Calculated properties

bare (111)-oriented rhodium surface, surface Rh atom (bonded to 9 Rh, and to Si of the adsorbate; 0.1 Å above the adsorbate-free surface's top heavy atom) beside the adsorbed product of the step SiCl4 → SiCl3* + Cl*, 1.01 nm⁻² coverage / RPBE ΔSCF on r2SCAN+rVV10 geometries (remark: its lab check passed, but had no case like this; the product may have lower forms) / Rh 3d5/2 BE (vs. E_F, one-point calibration to experiment): 307.16 eV / E_B(Rh 3d5/2) − E_B(substrate Rh 3d5/2): -0.06 eV